DFT results

crystal; case; functional; remark; result
GaS monolayer on a polar α-In₂Se₃ monolayer; 2×2 on √3×√3 cells, rotated by 30°, the polar layer strained to fit, as the polar layer's dipole switches from away from GaS to toward it; HSE06 on r²SCAN+rVV10 geometries; not checked against measurements; "change in conduction band offset (GaS CBM minus polar-layer CBM) -1.289 eV; change in the average electrostatic potential at the GaS atoms relative to that at the polar-layer atoms 1.300 V"
monolayer GaSe-type AlS on a polar monolayer of CuInP2S6; √3×√3 on 1×1 cells, rotated by 30°, the polar layer strained to fit, as the polar layer's dipole switches from away from GaSe-type AlS to toward it; rev-vdW-DF2 with spin-orbit coupling; not checked against measurements; "change in the conduction band offset (GaSe-type AlS's edge minus the polar layer's) -0.575 eV; change in the mean electrostatic potential at GaSe-type AlS's atoms relative to the polar layer's 0.490 V"